At the ωB97M-V//r2SCAN+rVV10 level, the reaction O-Ni(acac)* + NH3 → O-Ni(NH2)* + Hacac (co-reactant's ligand exchange; following O-H* + Ni(acac)2 → O-Ni(acac)* + Hacac; the grafted Ni is bonded to one O and one OH of the surface) on hydroxylated α-cristobalite SiO₂(101) with 4.9 single silanols per nm² (1.63 nm² cell) (remark: not checked against measurements) shows a reactant adsorption energy (negative if bound) of -0.88 eV and an E_rxn at the most stable site found (separated products vs. separated reactants) of 1.55 eV.